Simulation summary

When the aqueous cleavage of the Si-O bond of Si(OH)2-O in the ring Si(OH)2O(Si(OH)2O)2 (a cluster model of strained SiO2) by water (helped by H3PO4) (3 additional explicit water molecules, 1 M etchant, associative mechanism) is calculated with PBE0-D3(BJ)/SMD//B3LYP-D4 (remark: this method missed its lab check), the Gibbs energy barrier at 25 °C (largest rise from the reactants or any minimum reached first) is 64.3 kJ/mol and the log10 of the Eyring rate per bond in s⁻¹ (25 °C, 1 mol/L of etchant) is 1.5.
We ran r²SCAN+rVV10 on polar orthorhombic (Pca21) HfO2 with Gd on 3.12% of the cation sites and F on 1.56% of the anion sites (no applied stress, one SQS realization with cell contents Hf31GdO63F) (remark: not checked against measurements) and found that its mean optical permittivity is 4.69.
When the H + Ar system (two neutral atoms in free space) (lowest state found, impact parameter b = 0, vs. Ecm) is calculated with scalar-relativistic r²SCAN (remark: not checked against measurements), the distance of closest approach (at 1 eV) is 1.628 Å, the distance of closest approach (at 3 eV) is 1.257 Å, the distance of closest approach (at 10 eV) is 0.894 Å, the distance of closest approach (at 30 eV) is 0.655 Å, the distance of closest approach (at 100 eV) is 0.4357 Å and the distance of closest approach (at 300 eV) is 0.2564 Å.
We ran DFT-PBEsol on the A step (close-packed, with a square microfacet) on the N-ended (111) surface of TiN (space group Fm-3m) (unreconstructed, one layer high, from the vicinal (112) surface with terraces 6.9 Å wide, lowest-energy edge termination in PBEsol at midway chemical potentials, whose least coordinated atom is N with 3 neighbours, with 0.33 fewer N atoms per period than the crystal and its terraces would have) and found that its lowering of the step energy by relaxation (per period) is -1187 meV, its number of missing neighbours per period (within 2.53 Å, beyond the terraces') is 0.0, its step period is 2.98 Å and its step height is 2.43 Å.
We ran LAK on r²SCAN geometries on an O atom (of a hydroxyl; neighbours Ga at 1.96 Å (which has 5 O), Ga at 2.12 Å (4 O); H at 0.967 Å; 0.97 Å from the defect) at interstitial H (charge -1; as a hydroxyl; nearest metals Ga at 2.4 Å, Ga at 2.7 Å, Ga at 3.6 Å, Ga at 3.7 Å and Ga at 3.7 Å) in am-Ga2O3 (remark: such values missed their lab check; a learned potential made the glass; metals trap two of the electrons, and in HSE06 such forms are almost never as stable as charge +1) and found that its quadrupole coupling C_Q of ¹⁷O is -7.52 MHz and its field-gradient asymmetry η is 0.47.
We ran DFT-PBEsol on randomly distributed O interstitials in Al3Ti (space group I4/mmm, #139) (D0₂₂-type, defect-to-lattice-site ratio 3.1:100) and found that its density is 3.43 g/cm³ and its volume change from the perfect crystal with as many sites (uncertain by 0.5 points or more) is 1.5 %.
When gaseous LaMe2 (name: dimethyllanthanum) is calculated with ωB97M-V//ωB97X-D3(BJ) (remark: not checked against measurements), the vertical ionization energy is 5.24 eV, the adiabatic ionization energy is 5.11 eV, the vertical electron affinity is 0.77 eV, the adiabatic electron affinity is 0.81 eV and the anion vertical detachment energy is 0.81 eV.
When mode I cleavage on (001) in MoSi2 (space group I4/mmm, #139) (C11b, Si termination on both faces, layer spacing 1.33 Å at the cleavage plane) is calculated with DFT-r2SCAN, the rigid separation energy (at a rigid opening of 1.4 Å) is 3.870 J/m², the rigid separation energy (at a rigid opening of 1.9 Å) is 4.498 J/m², the rigid separation energy (at a rigid opening of 2.6 Å) is 4.827 J/m², the rigid separation energy (at a rigid opening of 3.6 Å) is 4.977 J/m² and the rigid separation energy (rigidly separated, far apart) is 5.027 J/m².
When a Hf atom (in C11H24HfN3; bonded to 3 N and 5 C, and to 2 O of the surface) of reacted HfCp(NMe2)3 (split into C9H17HfN2 (on O) and C2H7N (with H from the slab, with no bond to the surface)) on a-HfO2 (6.7 OH/nm²) (adsorbate coverage of 0.84 per nm²) is calculated with r²SCAN+rVV10 (remark: one small patch, and a learned potential made the glass; other products may be lower), the shortest bond length Hf-N is 2.09 Å, the longest bond length Hf-N is 2.61 Å, the shortest bond length Hf-C is 2.56 Å, the longest bond length Hf-C is 2.67 Å, the shortest bond length Hf-O (to the surface) is 2.18 Å and the longest bond length Hf-O (to the surface) is 2.30 Å.
We ran PW6B95-D3(BJ)//ωB97X-D3(BJ) on an intermediate in the gas-phase ligand-exchange reaction TaI5 + BH3 → TaHI4 + BH2I (singlet, with both the reactant and the product bonds) (remark: not checked against measurements) and found that its enthalpy at 298 K relative to the separated reactants is -92.3 kJ/mol.
When one H2 molecule on free-standing pristine monolayer 1T-PtSe2 (at the vdW adsorption minimum) is calculated with r²SCAN+rVV10, the computed gap between the filled and empty levels at Γ (in a periodic sheet of 48 atoms) is 1.55 eV.
When a complex of N at a substitutional site and Te at a substitutional site in Si (charge +1, C3v symmetry, local vibrational mode: the only one, 2-fold degenerate) is calculated with PBEsol at r²SCAN's lattice, the harmonic wavenumber (64-site cell, one k-point) is 684 cm-1.
When Li on Ti's site in amorphous Ti42C17N41 (mean over sites) is calculated with PBEsol on r²SCAN geometries (remark: not checked against measurements; a learned potential made the glass), the substitution energy (against bulk Li and bulk Ti) is 2.46 eV.
When the reaction N-H* + WF6 → N-WF5* + HF at a full inhibitor layer of acetylacetone (enol) (bound by Hacac + NH2* → C5H7O2* + NH3; 3.4 per nm²), less one molecule per cell, on amorphous Si3N4 film surface with NH2 and NH site densities of 4.3 and 4.3 nm⁻², respectively (1.16 nm² supercell, gas pressure 10 Pa) is calculated with transition-state theory on r²SCAN+rVV10 (remark: not checked against measurements; from a constrained structure, not a true saddle; its edge-sharing tetrahedra may be unusually reactive; one patch of a glass that a learned potential made; the slab has a lower form; with estimated vibrations), the log10 of the net rate per site in s⁻¹, ignoring competing reactions (250 °C) is -8.7, the log10 of the net rate per site in s⁻¹, ignoring competing reactions (400 °C) is -6.5 and the log10 of the net rate per site in s⁻¹, ignoring competing reactions (550 °C) is -5.1.
We ran PBEsol on HSE06 geometries on C on O's site in wurtzite ZnO (space group P63mc) (charge 0, spin 1, about C1 symmetry, nucleus: O with 4 Zn at 1.97 to 1.98 Å, 3.19 Å from the atom with the most spin) and found that its isotropic ¹⁷O hyperfine coupling a is -7.90 MHz, its axial ¹⁷O hyperfine coupling b (A∥ = a + 2b) is -4.28 MHz, its quadrupole coupling eQVzz/h of ¹⁷O is -0.48 MHz and its net spin on the atom (in its Voronoi cell) is 0.052 electrons.
We ran PBEsol ΔSCF on r²SCAN+rVV10 geometries on a C atom (bonded to 3 F and C) of gaseous trifluoroacetic acid (CF3COOH) (isolated molecular species) and found that its core-level C 1s binding energy (from the vacuum level, calibrated to one measured line) is 298.92 eV and its core-level C 1s binding-energy shift (relative to C bonded to 4 H in gaseous CH4) is 8.08 eV.